Task: estimate the GGA-PBEsol result for Ge migration by the interstitial mechanism in C in Fd-3m (path: the lowest for long-range travel, charge +2) (remark: a rival form or path lies close; the same calculation in r2SCAN missed its lab check).
Answer: lowest principal value of the elastic dipole difference, saddle point minus orientation-averaged ground state (positive = expansive) -35.0 eV, intermediate principal value of the saddle-point elastic dipole tensor relative to the orientation-averaged ground state (positive = expansive) -2.1 eV and largest eigenvalue of ΔPij = Pij(saddle) − ⟨Pij(ground state)⟩ averaged over orientations (positive for lattice expansion) 32.7 eV

Task: estimate the rev-vdW-DF2 result for In-doped stepped Ir(211) (one dopant atom on the Ir site 0.7 Å below the surface) (In moves off-site on relaxation).
Answer: height h of In above the top atoms of the bare surface 0.03 Å, off-site relaxation distance of indium 0.80 Å, closest indium–iridium contact distance 2.78 Å, atoms-in-molecules (AIM) charge of indium 0.72 e and largest shift in a host atom's position 0.07 Å

Task: estimate the rev-vdW-DF2 result for Cu in place of one Si atom in the top plane of the Si-terminated tetragonal WSi2(112) surface.
Answer: height h of Cu above the top atoms of the bare surface 0.06 Å, off-site relaxation distance of copper 0.11 Å, closest copper–silicon contact distance 2.52 Å, closest copper–tungsten contact distance 2.66 Å, atoms-in-molecules (AIM) charge of copper -0.03 e and largest shift in a host atom's position 0.14 Å

Task: estimate the rev-vdW-DF2//r²SCAN+rVV10 result for MoCl5 adsorbed on a full inhibitor layer of ethanol (bound by EtOH + OH* → C2H5O* + H2O; 3.4 per nm²), less one molecule per cell, on amorphous SiO2 surface with an OH density of 4.1 nm⁻² (supercell area of 1.45 nm²) (remark: not checked against measurements; one patch of a glass that a learned potential made; the slab has a lower form).
Answer: molecular E_ads, negative for exothermic adsorption -0.94 eV

Task: estimate the a collision-limit estimate on PBE0-D3(BJ) with Lindemann falloff result for the gas-phase reaction cyclo[C(CH2CH3)(SiI3)CHCHCHCH] → EtCp + SiI3 (remark: not checked against measurements).
Answer: log10 of an upper bound on the rate constant in s⁻¹ at 300 °C, in 100 Pa of N2 -2.1

Task: estimate the r²SCAN result for Si substituting for Co at the coincidence interface of B20 CoSi(001) with TiN(001) (4:9 surface-cell coincidence at 0° rotation, TiN strained by -2.4% and -2.4%, one antisite atom per 0.77 nm²) (remark: this method missed its lab check; an idealized interface, with no sites tried inside the TiN; the host has moments that may be an artifact; the interface was relaxed in a higher electronic state).
Answer: Rice–Wang change in the work of separation per antisite atom on the CoSi fracture surface (negative if embrittling) -0.44 eV and change in W_sep per unit area, antisite on the CoSi side after fracture -0.09 J/m²

Q: What does a mean-field microkinetic model on rev-vdW-DF2 (worse than guessing on published processes) give for Al3Sc growth by thermal ALD (ScI3 → Al(CH3CH(CH2)CH3)3) on Al3Sc(111) with Al/Sc termination (doses: 10 Pa for 2 s then 100 Pa for 10 s, with 5 s purges) (remark: this model missed its lab check; by-products leave only because the model's crowding weakens their binding; the cycles deposit an excess of the co-reactant's metal, off the film's composition, with solid C favoured; the co-reactant alone keeps depositing its own metal)?
A: The net Al growth per cycle at 400 °C is 600000 atoms/nm² and the net Sc growth per cycle at 400 °C is 1.5 atoms/nm².

Q: What does harmonic transition-state theory on RPBE//rev-vdW-DF2 give for the Al-terminated γ-TiAl(110) surface reaction TiCl4* + Al(N(CH3)2)3* → TiCl3* + Al(N(CH3)2)3Cl* (remark: may include the slab's own magnetism)?
A: The base-10 logarithm of the per-site reverse rate constant in s⁻¹ at 300 °C and unit coverages is 7.4.